{"formula": "gaseous Pt(PF3)⁺", "case": "doublet, cation of: (trifluorophosphine)platinum", "xc": "ωB97X-D3(BJ)", "Pt-P distance [Å]": 2.147}
{"formula": "gaseous Pt(PF3)3", "xc": "PBE0-D3(BJ)", "Pt-P distance (centre to ligand) [Å]": 2.208, "intrinsic atomic orbital charge on the central Pt [e]": -0.03, "Bader charge on the central Pt [e]": -0.33}